DFT results

Within r²SCAN+SOC, the magnesium nickel oxide MgNiO₂ (Pmmm, orthorhombic) is found to have a calculated energy band gap of 2.4 eV. Within HSE06 hybrid DFT, the vanadium platinum germanide VPtGe (P2₁/m, monoclinic) ((100) in-plane biaxial strain of +3%) is found to have a calculated energy band gap of 0.0 eV. Within MS0, intermetallic IrCuAl₄ (R3̄m, rhombohedral) is found to have a calculated energy band gap of 0.0 eV. GaAl₂BN₄ (I4̄, tetragonal) ((001) in-plane biaxial strain of -1%) was studied in AM05, where its calculated energy band gap equals 3.1 eV. Ir₄S₃OCl₄ (P3m1, trigonal) was studied in DD-PBE0, where its calculated energy band gap equals 2.2 eV. Within HSE06+D3(BJ), CdTlF6 (P-1) is found to have a calculated energy band gap of 0.0 eV. GaBP₂ (P3m1, trigonal) ((0001) in-plane biaxial strain of +1.5%) was studied in HSE06 hybrid DFT, where its calculated energy band gap equals 1.0 eV. Within HSE06 hybrid DFT, intermetallic Rb₂SrMgBi₂ (P4̄m2, tetragonal) is found to have a calculated energy band gap of 1.0 eV. the tungsten molybdenum oxide WMo₂O₈ (P3̄m1, trigonal) was studied in DFT (PBEsol), where its calculated energy band gap equals 0.0 eV. Within HSE06 hybrid DFT, the cesium vanadium manganese fluoride Cs₂VMnF₆ (Fm3̄m, cubic) is found to have a calculated energy band gap of 4.1 eV. Au2InGaS4 (I-4) was studied in SCAN0, where its calculated energy band gap equals 1.4 eV. Ga₄NP₂Bi (Pmm2, orthorhombic) was studied in r²SCAN+D3(BJ)+SOC, where its calculated energy band gap equals 0.0 eV. GeSi3 (I-42d) (+3% uniaxial strain along [100], other dimensions held) was studied in DFT (PBEsol), where its calculated energy band gap equals 0.3 eV. NaCl-type SrO ((001) in-plane biaxial strain of -0.8%) was studied in HSE06 hybrid DFT, where its calculated energy band gap equals 4.7 eV. Experimentally, unstrained SrO (Fm-3m) has a band gap of 5.77 eV. ZnAl2SiN4 (I-42m) was studied in DD-RSH-CAM, where its calculated energy band gap equals 5.4 eV. Within DD-RSH-CAM, the cesium gallium chloride CsGaCl₃ (P1̄, triclinic) is found to have a calculated energy band gap of 7.1 eV.